Computed values

orthorhombic WCrPt$_2$ in Cmmm | SevenNet-l3i5 (machine-learned potential) (remark: not the ground state) | Voigt–Reuss–Hill shear modulus 108.7 GPa | polycrystalline Young's modulus (Hill) 289.1 GPa | ν$_H$ 0.330 | speed of sound (longitudinal, polycrystalline) 4.936 km s⁻¹ | polycrystalline shear wave velocity 2.485 km s⁻¹ | θ$_D$ from elastic constants 338.2 K
monoclinic Ti$_2$W$_3$Ni in C2 | MACE-MPA-0 (machine-learned potential) (remark: doubtful: the cell is unstable against strain in DFT) | Voigt–Reuss–Hill shear modulus 41.28 GPa | polycrystalline Young's modulus (Hill) 116.7 GPa | ν$_H$ 0.414 | speed of sound (longitudinal, polycrystalline) 4.721 km s⁻¹ | polycrystalline shear wave velocity 1.809 km s⁻¹ | θ$_D$ from elastic constants 245.1 K
TiFePt2 in I4/mmm | EAM (force field) | Voigt–Reuss–Hill shear modulus 62.49 GPa | polycrystalline Young's modulus (Hill) 171.3 GPa | second-order elastic constant C$_{11}$ 261.4 GPa | second-order elastic constant C$_{12}$ 194.7 GPa | second-order elastic constant C$_{13}$ 199.0 GPa | second-order elastic constant C$_{33}$ 284.5 GPa
orthorhombic ordered Nb$_{0.75}$Ta$_{0.25}$O$_2$ in Pmmm | MACE-MPA-0 (machine-learned potential) | Voigt–Reuss–Hill shear modulus 71.85 GPa | polycrystalline Young's modulus (Hill) 195.1 GPa | ν$_H$ 0.357 | speed of sound (longitudinal, polycrystalline) 6.970 km s⁻¹ | polycrystalline shear wave velocity 3.282 km s⁻¹ | θ$_D$ from elastic constants 477.8 K
rhombohedral Mg$_2$In$_3$GaO$_8$ in R$\bar{3}$m | SevenNet-0 (machine-learned potential) | Voigt–Reuss–Hill shear modulus 53.35 GPa | polycrystalline Young's modulus (Hill) 141.5 GPa | second-order elastic constant C$_{11}$ 215.8 GPa | second-order elastic constant C$_{12}$ 102.3 GPa | second-order elastic constant C$_{13}$ 90.12 GPa | second-order elastic constant C$_{33}$ 222.0 GPa
tetragonal Co$_6$BSnPb in P4$_2$/mmc | SevenNet-l3i5 (machine-learned potential) | Voigt–Reuss–Hill shear modulus 46.40 GPa | polycrystalline Young's modulus (Hill) 126.8 GPa | highest zone-center phonon frequency of the computed cell 612.7 1/cm | relative energy E$_{rel}$ (reference: F$\bar{4}$3m ordering) 1.110 meV/atom | ν$_H$ 0.367 | speed of sound (longitudinal, polycrystalline) 4.629 km s⁻¹
Y6Rh2Al5ZnGe4 in Amm2 | SevenNet-l3i5 (machine-learned potential) | Voigt–Reuss–Hill shear modulus 38.46 GPa | polycrystalline Young's modulus (Hill) 101.4 GPa | ν$_H$ 0.319 | speed of sound (longitudinal, polycrystalline) 5.008 km s⁻¹ | polycrystalline shear wave velocity 2.584 km s⁻¹ | θ$_D$ from elastic constants 318.9 K
cubic ordered Ta$_{0.75}$Nb$_{0.25}$Al$_3$ in Im$\bar{3}$m | SevenNet-0 (machine-learned potential) | Voigt–Reuss–Hill shear modulus 17.14 GPa | polycrystalline Young's modulus (Hill) 49.19 GPa | second-order elastic constant C$_{11}$ 144.8 GPa | second-order elastic constant C$_{12}$ 115.8 GPa | second-order elastic constant C$_{44}$ 19.16 GPa | ν$_H$ 0.435
tetragonal TiTa$_4$Re$_5$ in P4/mmm, lattice fixed to that of TiTa$_4$Mn$_5$ | PET-OMat-S (machine-learned potential) | Voigt–Reuss–Hill shear modulus 193.6 GPa | polycrystalline Young's modulus (Hill) 510.4 GPa | second-order elastic constant C$_{11}$ 731.2 GPa | second-order elastic constant C$_{12}$ 333.2 GPa | second-order elastic constant C$_{13}$ 333.7 GPa | second-order elastic constant C$_{33}$ 739.6 GPa
rhombohedral Cd$_4$Hg$_3$Se$_3$Te$_4$ in R3m | Stillinger-Weber (force field) | Voigt–Reuss–Hill shear modulus 20.31 GPa | polycrystalline Young's modulus (Hill) 53.20 GPa | second-order elastic constant C$_{11}$ 75.49 GPa | second-order elastic constant C$_{12}$ 32.46 GPa | second-order elastic constant C$_{13}$ 30.76 GPa | second-order elastic constant C$_{33}$ 80.05 GPa
rhombohedral La$_2$Rh$_3$Cd in R$\bar{3}$m | PET-MAD-S 1.6 (machine-learned potential) | Voigt–Reuss–Hill shear modulus 32.17 GPa | polycrystalline Young's modulus (Hill) 87.46 GPa | second-order elastic constant C$_{11}$ 147.9 GPa | second-order elastic constant C$_{12}$ 47.89 GPa | second-order elastic constant C$_{13}$ 97.98 GPa | second-order elastic constant C$_{33}$ 199.9 GPa
tetragonal YFeB in P4/nmm | DFT (LDA) (remark: doubtful) | Voigt–Reuss–Hill shear modulus 47.67 GPa | polycrystalline Young's modulus (Hill) 116.2 GPa | second-order elastic constant C$_{11}$ 157.8 GPa | second-order elastic constant C$_{12}$ 33.50 GPa | second-order elastic constant C$_{13}$ 43.91 GPa | second-order elastic constant C$_{33}$ 83.03 GPa
orthorhombic CdSiSbAs in I2$_1$2$_1$2$_1$ | MACE-MPA-0 (machine-learned potential) | Voigt–Reuss–Hill shear modulus 17.47 GPa | polycrystalline Young's modulus (Hill) 46.81 GPa | ν$_H$ 0.340 | speed of sound (longitudinal, polycrystalline) 3.787 km s⁻¹ | polycrystalline shear wave velocity 1.865 km s⁻¹ | θ$_D$ from elastic constants 205.6 K
tetragonal TaIr$_3$Ga$_2$ in P4/mmm, 5 GPa | PET-MAD-S 1.6 (machine-learned potential) | Voigt–Reuss–Hill shear modulus 110.0 GPa | polycrystalline Young's modulus (Hill) 286.9 GPa | second-order elastic constant C$_{11}$ 420.0 GPa | second-order elastic constant C$_{12}$ 143.5 GPa | second-order elastic constant C$_{13}$ 181.7 GPa | second-order elastic constant C$_{33}$ 347.9 GPa
monoclinic ZrNb$_2$WC$_4$ in C2/m | SevenNet-l3i5 (machine-learned potential) | Voigt–Reuss–Hill shear modulus 134.5 GPa | polycrystalline Young's modulus (Hill) 345.1 GPa | ν$_H$ 0.283 | speed of sound (longitudinal, polycrystalline) 7.002 km s⁻¹ | polycrystalline shear wave velocity 3.851 km s⁻¹ | θ$_D$ from elastic constants 563.7 K
C4H9Cl2F3O3PSeSb in P21/c | rVV10 | Voigt–Reuss–Hill shear modulus 2.82 GPa | polycrystalline Young's modulus (Hill) 7.74 GPa | ν$_H$ 0.370